Simulation summary

Task: estimate the r2SCAN result for the (010) surface of AlB2N3 (Cc) (12.1 Å film).
Answer: calculated lowest direct band-gap energy E_dir 3.083 eV